Simulation summary

Crystal & System & Functional & Remark & E$_{B}$(C 1s) (adsorbate-free surface E$_{vac}$ = 0, calibrated to one experimental line) [eV] \\
\hline
SiO$_{2}$ (amorphous, 4.1 surface OH per nm²) & C atom (in C2H6HfO2; bonded to 3 H and O; 0.9 Å above the adsorbate-free surface's top heavy atom) of the adsorbed product of the step O-H* + O-Hf(OMe)3* → (O)2Hf(OMe)2* + MeOH (earlier: Hf(OMe)4 monomer binds at O-H and loses OMe as MeOH), surface coverage 0.69 nm⁻² & HSE06 ΔSCF on r²SCAN+rVV10 geometries & its lab check passed, but had no case like this; one small patch, and a learned potential made the glass; the surface is metastable, as it has a lower form; the product may have lower forms & 292.61 \\